{"compound": "NdIn3B4O12", "space_group": "R32", "method": "r2SCAN meta-GGA", "remark": "4f moments left out", "magnetic moment [μB/atom]": 0.00}
{"compound": "TiCuAgTe3", "space_group": "C2/m", "method": "r2SCAN+rVV10", "bulk modulus [GPa]": 47}
{"compound": "InPd4Rh2NdB", "space_group": "P4mm", "method": "Meep, on r2SCAN", "wire-grid extinction ratio at 365 nm [dB]": 26.6, "wire-grid transmittance at 365 nm [%]": 66}
{"compound": "GeS2", "space_group": "Ibam", "method": "HSE06+D3", "calculated band gap [eV]": 2.93, "experiment": "GeS2 (amorphous): optical gap 3.2 eV (298 K, approximate)"}
{"compound": "GaMgAgTe3", "space_group": "C2221", "system": "pair: Ag Mg", "method": "a learned potential", "cost of the cheapest exchange of two atoms by a learned potential, in cells that it relaxed and DFT didn't [eV]": 0.34, "height of the lowest other order in the smallest cells, or in any if it lies clearly below the crystal, by a learned potential, in cells that it relaxed and DFT didn't [meV per atom]": 17}
{"compound": "Co7W", "space_group": "P-6m2", "method": "r2SCAN meta-GGA", "volume [Å³/atom]": 11.1}
{"compound": "Zn4CdSe5", "space_group": "I-4", "system": "temperature: 900, bands: hse06, carriers: electrons, doping: 19", "method": "perturbation theory (r2SCAN)", "electronic permittivity, as AMSET was given it": 6.5}
{"compound": "Al4Ca3O9", "space_group": "Cmm2", "method": "HSE06 hybrid DFT", "magnetic moment [μB/atom]": 0.00}
{"compound": "barium hypomanganate", "space_group": "R-3m", "method": "r2SCAN meta-GGA", "remark": "without scattering by spins", "lattice thermal conductivity along a at 300 K by the Boltzmann equation in r2SCAN [W/(m K)]": 1.09, "lattice thermal conductivity along b at 300 K by the Boltzmann equation in r2SCAN [W/(m K)]": 1.09, "lattice thermal conductivity along c at 300 K by the Boltzmann equation in r2SCAN [W/(m K)]": 1.36, "mean lattice thermal conductivity with one isotope of each element at 300 K by the Boltzmann equation in r2SCAN [W/(m K)]": 1.18, "lattice thermal conductivity in its best direction at 300 K by the Boltzmann equation in r2SCAN [W/(m K)]": 1.36}
{"compound": "Pd2Mg5Ba", "space_group": "Immm", "method": "r2SCAN meta-GGA", "phonon-limited resistivity at 300 K along the best direction in r2SCAN, with any correction for spin-orbit coupling [μΩ cm]": 12.56}
{"compound": "Ga2ZnTa", "space_group": "P4/mmm", "method": "r2SCAN meta-GGA", "volume [Å³/atom]": 15.3}
{"compound": "ScTe2", "space_group": "P-3m1", "method": "r2SCAN+rVV10", "formation energy [eV/atom]": -1.04}